Calculated properties

ordered Mg0.5Zn0.5Te (space group No. 26) by r2SCAN+D3(BJ)-ATM -> average volume per atom 31 Å3/atom
SrGa2P2 (space group No. 166) by DFT (PBEsol) (remark: without LO-TO splitting) -> highest-frequency Γ mode without LO–TO splitting 306 1/cm
Te (space group No. 152), +1.5% shear strain between [0001] and [1-100] by vdW-DF3-opt1 (remark: doubtful: it relaxed to a cell whose proportions differ from the given one's by over 8%) -> lowest q = 0 optical phonon frequency ν_opt (minus sign if imaginary) 79.88 1/cm
Ti2NbV2Fe (space group No. 12), -3% biaxial strain in the (100) plane by DFT (r2SCAN) -> longest Ti–neighbour distance in the first coordination sphere 3.132 Å, strain along the (100) plane normal 3.192 %
SrCa3Ag8 (space group Cm) by hybrid DFT (HSE06) -> density of states within about 0.4 eV of the Fermi energy 0.339 states/eV per atom, mixing energy relative to CaAg2 and SrAg2 in the Imma structure 5.144 meV/atom
rutile HfO2, -1% biaxial strain in the (001) plane by hybrid DFT (HSE06) -> calculated band gap Eg 5.7 eV [expt.: unstrained HfO2 (amorphous): band gap = 5.7 eV (electron energy loss spectroscopy)]
NbMoN (space group No. 129) by DFT (PBEsol) -> lowest q = 0 optical phonon frequency ν_opt (minus sign if imaginary) 143.0 1/cm, ab-plane electron-phonon resistivity at 300 K 9.544 uOhm cm, c-axis resistivity due to electron-phonon scattering at 300 K 41.28 uOhm cm, electron-phonon mass enhancement parameter λ 0.449, mean free path of electrons at 300 K 13.06 nm
ordered Cd0.5Hg0.5O (space group No. 166) by TASK -> calculated lowest direct bandgap 1.412 eV
ReB2-type RuB2 (space group P63/mmc), +2% uniaxial strain along [0001], other dimensions held by r2SCAN-L -> E_strain 8.382 meV/atom, σ (uniaxial, tension positive) 15.13 GPa
2H-CuAlO2 (space group No. 194) by GW (G0W0@PBE) -> calculated band gap Eg 3.2 eV
AgAlTe2 (space group I-42d), -0.8% biaxial strain in the (110) plane by MACE-MPA-0+D3(BJ) (machine-learned potential) -> E_strain 0.805 meV/atom, average of the two in-plane principal stresses (tension taken as positive) -0.535 GPa
Ti4AlAg3 (space group I4/mmm) by LDA (VWN) -> density of states within about 0.4 eV of the Fermi energy 1.206 states/eV per atom
RbNaLi2Se2 (space group No. 99) by DFT (r2SCAN) -> me* 0.31 m_e
TiCu3 (space group Pmmn), -3% uniaxial strain along [010], other dimensions held by DFT (PBEsol) (remark: without LO-TO splitting) -> highest-frequency Γ mode without LO–TO splitting 294 1/cm
LaPtZn (space group No. 187) by optB88-vdW -> ΔHf -0.9 eV/atom
CaAg2Ga3 (space group P6/mmm) by TM -> average volume per atom 19 Å3/atom
In2GaP2As (space group No. 156) by vdW-DF-C09 -> average volume per atom 25 Å3/atom
Sr2CaAu3Si6 (space group No. 12) by hybrid DFT (HSE06) -> average volume per atom 21 Å3/atom
BeB2C2 (space group No. 58) by DFT (PBEsol) -> VRH shear modulus G 111.2 GPa, Hill-averaged Young's modulus 273.9 GPa, νH 0.232, longitudinal sound speed in the polycrystalline material 11.36 km/s, polycrystalline shear wave velocity 6.715 km/s
SrPbCu2As2 (space group No. 164) by DFT (r2SCAN) -> ΔHf -0.5 eV/atom
Ca3SiO (space group Imma), -3.6% uniaxial strain along [010] by BEEF-vdW (remark: without LO-TO splitting) -> highest-frequency Γ mode without LO–TO splitting 432 1/cm
ilmenite NiTiO3 (space group No. 148), -1.5% uniaxial strain along [0001] by hybrid DFT (HSE06) (remark: not the ground state) -> length of lattice vector a 5.040 Å, length of lattice vector c 13.58 Å, volumetric mass density 5.155 g/cm^3, nearest-neighbor distance averaged over all atoms 1.896 Å, shortest Ti–X distance (X in the first shell) 1.859 Å, longest Ti–neighbour distance in the first coordination sphere 2.082 Å [expt.: unstrained NiTiO3 (E2_2, R-3): a = 5.05, c = 13.85 Å; unstrained NiTiO3 (R-3): density = 5.097 g/cm³]
TaNbCu2Si4 (space group No. 99) by PET-OMAD-S (machine-learned potential) -> elastic constant C44 110.4 GPa, νH 0.262, longitudinal sound speed in the polycrystalline material 6.067 km/s, polycrystalline shear wave velocity 3.446 km/s, elastic-constant Debye temperature TD 475.7 K
Cd3Al2Se6 (space group No. 146) by DFT (r2SCAN) -> me* 0.18 m_e